Simulation summary

[HSE06+D3(BJ)] TiMo3Se8 (space group P-6m2), I substituting for Se (site 2 of 4), 1 in 24: electronic DOS in a window of about ±0.4 eV centered on the Fermi energy = 0.231 states/eV per atom
[DFT-r2SCAN] Ga3Sc4Si (space group Pmm2, no. 25), silicon-site antimony, substituted fraction x = 1/4: electronic DOS in a window of about ±0.4 eV centered on the Fermi energy = 0.657 states/eV per atom
[HSE06+D3(BJ)] W2Ta2S7Se (space group Cm, no. 8), sulfur-site phosphorus (site 7 of 7), substituted fraction x = 1/21: electronic DOS in a window of about ±0.4 eV centered on the Fermi energy = 0.196 states/eV per atom
[DFT-HSE06] CrPdAgAu (space group Pmmm): electronic DOS in a window of about ±0.4 eV centered on the Fermi energy = 0.298 states/eV per atom, spin polarisation in the vicinity of the Fermi level = 43.93 %, Voigt–Reuss–Hill shear modulus = 42.34 GPa, VRH-averaged elastic modulus E = 113.5 GPa, largest local magnetic moment (spin contribution) = 4.096 μ_B, ΔE_mix vs. P4/mmm CrPdAu2 and P4/mmm CrPdAg2 = -16.05 meV per atom
[DFT-PBEsol] ZnSc2Mg (space group P4mm, no. 99), zinc-site aluminum, substituted fraction x = 1/8: electronic DOS in a window of about ±0.4 eV centered on the Fermi energy = 0.960 states/eV per atom
[DFT-r2SCAN] Zn2AgMg4Sr (space group R-3m, no. 166): electronic DOS in a window of about ±0.4 eV centered on the Fermi energy = 0.389 states/eV per atom
[DFT-r2SCAN] Pd14CrTe (space group P4/mmm, no. 123), neutral antisite chromium on the palladium sublattice (site 2 of 5), 32-atom supercell: electronic DOS in a window of about ±0.4 eV centered on the Fermi energy = 1.159 states/eV per atom, spin polarisation in the vicinity of the Fermi level = 11.24 %, total spin moment ms of the cell = 1.614 μ_B, largest local magnetic moment (spin contribution) = 3.505 μ_B
[DFT-r2SCAN] fcc iridium: electronic DOS in a window of about ±0.4 eV centered on the Fermi energy = 0.857 states/eV per atom